Simulation summary

Within r²SCAN, PrAgAl2 (R-3m, rhombohedral) is found to have a density ρ of 6.05 g/cm^3, an energy relative to the most stable decomposition products of 16 meV atom⁻¹ and a density of states at the Fermi level of 0.55 per eV per atom.
ScCuSi (P-62m, hexagonal) was studied in r²SCAN, where its λep⟨(ħω)²⟩ in r²SCAN, including any correction for spin–orbit coupling equals 99 meV² and its ω_log (r2SCAN, with any SOC correction) equals 23.1 meV.
Within a learned potential, in random cells that it relaxed and DFT didn't, AgCd2AlTe4 (I-42m, tetragonal) (pair: Ag Cd) is found to have an E_ord (MLIP energies, cells relaxed with the MLIP and not DFT) of 19 meV atom⁻¹.
Within r²SCAN, CaAg2GeS4 (P-42m, tetragonal) (temperature: 600, carriers: electrons, doping: 19) is found to have a P-wave modulus M as provided to AMSET of 66 GPa.
ZrFe3Ge2 (P63/mmc, hexagonal) was studied in r²SCAN, where its computed bandgap energy equals 0.00 eV.
Within G0W0@r2SCAN (with r2SCAN's spin-orbit coupling added), Ba2In2O5 (Ima2) is found to have a computed G₀W₀+SOC gap difference Eg(direct) − Eg(fundamental) of 0.00 eV.
Within r²SCAN, Ca3Si9B36C (R3m, rhombohedral) is found to have a total magnetic moment per atom of 0.00 Bohr magnetons per atom.
MgHgS2 (P-4m2, tetragonal) was studied in Boltzmann equation in r2SCAN+rVV10, where its ratio of coherence conductivity κc to total lattice thermal conductivity κL at 300 K (BTE with the r2SCAN functional) equals 4.58 %, its κ_lat anisotropy (most conductive over least conductive direction) at T = 300 K in r2SCAN with a dispersion correction equals 2.32, its vdW-corrected r2SCAN phonon thermal conductivity κph in the direction of poorest heat conduction at 300 K equals 1.22 W/mK, its mean relative phonon linewidth at 300 K (dispersion-corrected r2SCAN) equals 4.3 % and its average lattice thermal conductivity at 300 K from the Boltzmann transport equation with r2SCAN equals 2.29 W/mK.